* F on Se's site in free-standing monolayer WSSe (Janus 2H): HSE06 (remark: such values missed their lab check) transition level above valence band (+1/0) 0.99 eV, transition level below conduction band (+1/0) 1.25 eV, transition level relative to the vacuum level (+1/0) -4.83 eV, transition level above valence band (0/-1) 2.10 eV, transition level below conduction band (0/-1) 0.14 eV, transition level relative to the vacuum level (0/-1) -3.72 eV